Computed values

V_Si near the fully strained Si$_{0.5}$Ge$_{0.5}$/Si(001) heterointerface, depth 0.7 Å in Si (interface 1), 1 Ge + 3 Si coordination by HSE (remark: one site in one model; one charge is only metastable; this method missed its lab check) => +2/+1 trap level above the Si$_{0.5}$Ge$_{0.5}$ valence band edge -0.41 eV, conduction band minimum of Si$_{0.5}$Ge$_{0.5}$ minus the (+2/+1) charge transition level 1.14 eV, E(+2/+1) − E$_V$, with E$_V$ of Si 0.11 eV, distance of the (+2/+1) trap level below E$_C$ of Si 1.02 eV
interstitial H near the SiO$_2$/Si$_{0.5}$Ge$_{0.5}$(001) interface, with the Si$_{0.5}$Ge$_{0.5}$ strained to Si, distance from interface 1 8.4 Å into Si$_{0.5}$Ge$_{0.5}$, charge +1 structure bonded to 1 Ge + 1 Si, charge -1 structure bonded to 1 Si by HSE (remark: one site in one model; a metastable level; this method missed its lab check) => +1/0 trap level above the Si$_{0.5}$Ge$_{0.5}$ valence band edge 0.52 eV, conduction band minimum of Si$_{0.5}$Ge$_{0.5}$ minus the (+1/0) charge transition level 0.22 eV, (+1/0) charge transition level above the a-SiO$_2$ VBM 4.49 eV, E$_{CBM}$(a-SiO$_2$) − ε(+1/0) 2.99 eV